DFT results

[r²SCAN] W (Im-3m), Si migration by the vacancy mechanism, on W's site, paired with a vacancy of W: Bader charge of Si (at the transition state) = -0.43 e, magnetic moment of Si (at the transition state) = 0.0 μB, relaxation volume (at the transition state) = -8.0 Å³, shortest Si-W distance (at the transition state) = 2.65 Å
[r²SCAN] low quartz (silica), H–Sn complex (Hᵢ–Sn_Si), charge state +1: Bader charge of Si (one atom 4.0 Å from the defect's centre) = 3.22 e
[r²SCAN] monoclinic hafnium oxide, Si–Al complex (Si_Hf–Al_Hf), charge -1, atom: Si with 4 O at 1.66 to 1.68 Å, part of the defect: Bader charge of Si (ground state) = 3.16 e
[r²SCAN] beta-silicon nitride (P6₃/m, no. 176), vacancy–O complex (V_N–O_N), charge 0, on the N site with 3 Si at 1.73 Å and the N site with 3 Si at 1.73 to 1.74 Å, atom: Si with 2 N at 1.83 Å and 2 Si at 2.32 to 2.49 Å, 1.1 Å from the defect (remark: the vacancy's electrons may be shared out unevenly): Bader charge of Si (ground state) = 1.71 e, change in the Bader charge of Si (from the perfect crystal) = -1.37 e
[r²SCAN on r²SCAN+rVV10 geometries] bare Pnma-NiSi(010) (shortest cell edge along b), surface Si atom (bonded to 4 Ni, and to N of the adsorbate; 0.1 Å above the adsorbate-free surface's top heavy atom) beside adsorbed atomic N, adsorbate coverage of 0.89 per nm² (remark: the thin slab distorts; the surface is metastable, as it has a lower form): Bader charge of Si (ground state) = 1.16 e, Bader charge of Si (with the core hole, counting its charge) = 0.53 e
[r²SCAN] 4H-silicon carbide, H–Cl complex (Hᵢ–Cl_C), 4H, q = 0, C site (4 × Si at 1.88–1.90 Å): Bader charge of Si (one atom 3.8 Å from the defect's centre) = 1.96 e, Bader charge of C (one atom 4.8 Å from the defect's centre) = -2.75 e
[r²SCAN on r²SCAN+rVV10 geometries] bare AlN(10-10), Si atom (bonded to 2 H and 2 Cl) of intact adsorbed SiH2Cl2, coverage 1.08 per nm² (remark: at best metastable, as a reacted form is lower): Bader charge of Si (ground state) = 2.71 e
[r²SCAN on r²SCAN+rVV10 geometries] clean Si-Co-Si trilayer-terminated CoSi₂(111), surface Si atom (bonded to 3 Co and 3 Si, and to C of the adsorbate; level with the adsorbate-free surface's top heavy atom) beside reacted GaEt3 (split into C4H10Ga (on Co and Si) and C2H5 (on Si)), adsorbate coverage of 0.91 per nm² (remark: other products may be lower): Bader charge of Si (ground state) = 1.04 e, Bader charge of Si (with the core hole, counting its charge) = -0.03 e
[r²SCAN on r²SCAN+rVV10 geometries] bare Al(111), Si atom (bonded to 2 H and 2 Cl, and to Al of the surface) of intact adsorbed SiH2Cl2, coverage 0.91 per nm² (remark: partly dissociated, with a bond stretched by over 18%; at best metastable, as a reacted form is lower): Bader charge of Si (ground state) = 1.32 e, Bader charge of Si (with the core hole, counting its charge) = 0.80 e, adsorbate's gain of Bader electrons with the core hole (which overstates the charge transfer) = 0.60
[r²SCAN] bixbyite indium oxide, Si–Mg complex (Si_In–Mg_In), charge 0, on the In site with 6 O at 2.13 to 2.23 Å, atom: Si with 4 O at 1.66 to 1.70 Å, part of the defect: Bader charge of Si (ground state) = 3.15 e
[r²SCAN on r²SCAN+rVV10 geometries] a-InGaZnO₄ functionalized with OH at 6.9 groups/nm², Si atom (bonded to 3 H and N; one of 2 alike) of intact adsorbed trisilylamine, adsorbate coverage of 0.86 per nm² (remark: one small patch, and a learned potential made the glass; the surface is metastable, as it has a lower form; at best metastable, as a reacted form is lower): Bader charge of Si (ground state) = 2.72 e, Bader charge of Si (with the core hole, counting its charge) = 2.05 e, adsorbate's gain of Bader electrons with the core hole (which overstates the charge transfer) = 0.10, range of the initial-state Si 2p3/2 shifts over the like atoms (highest less lowest) = 0.17 eV
[r²SCAN on r²SCAN+rVV10 geometries] Si₀.₅Ge₀.₅(100)-(2×1) slab whose dimer atoms each carry one H, surface Si atom (bonded to H, Si and Ge, and to C of the adsorbate; 0.1 Å above the adsorbate-free surface's top heavy atom) beside reacted CO (inserted into a surface Ge-Si bond), adsorbate coverage of 0.82 per nm² (remark: one random arrangement of the alloy; other products may be lower): Bader charge of Si (ground state) = 1.32 e, Bader charge of Si (with the core hole, counting its charge) = 0.17 e